- Al3Tb2Ge4 in #64: r²SCAN mean Bader effective charge Q_B of Tb 1.52 e, mean Bader effective charge Q_B of Al 1.48 e, mean Bader effective charge Q_B of Ge -1.87 e